Simulation summary

Within HSE06 on r²SCAN geometries, a Ga atom (bonded to 4 O; 3.09 Å from the defect) at an O vacancy (charge +2; the missing O was bonded to 1 In and 2 Zn; nearest metals Zn at 2.2 Å, In at 2.4 Å, Zn at 3.0 Å, Ga at 3.1 Å and Ga at 3.2 Å) in low-density non-crystalline InGaZnO4 (mass density 5.24 g/cm³) (remark: such values missed their lab check; a learned potential made the glass) is found to have a quadrupole coupling C_Q of ⁷¹Ga of 17.1 MHz. Within HSE06 on r²SCAN geometries, a Ga atom (bonded to 4 O; 3.92 Å from the defect) at interstitial H (charge +1; as a hydroxyl; nearest metals Ga at 2.3 Å, Ga at 2.4 Å, Ga at 2.5 Å, Ga at 2.7 Å and Ga at 3.1 Å) in amorphous form of Ga2O3 (remark: such values missed their lab check; a learned potential made the glass) is found to have a quadrupole coupling C_Q of ⁷¹Ga of 20.6 MHz. A Ga atom (bonded to 4 O; 3.87 Å from the defect) at an O vacancy (charge 0; the missing O was bonded to 1 In, 1 Ga and 1 Zn; nearest metals Zn at 1.7 Å, In at 2.0 Å, Ga at 2.6 Å, Zn at 3.2 Å and Ga at 3.6 Å) in amorphous InGaZnO_x (In/Ga/Zn molar ratio 1/3/2) was studied in DFT (r2SCAN) (remark: such values missed their lab check; a learned potential made the glass; the sign means little, as η is near 1), where its quadrupole coupling C_Q of ⁷¹Ga equals -8.9 MHz and its field-gradient asymmetry η equals 0.99.